Crystal	Space group	System	Theory	Electronic DOS in a window of about ±0.4 eV centered on the Fermi energy [states/eV per atom]
Mg2Pd5Ag3Au2	Cm	at 7.5 GPa	r²SCAN	0.323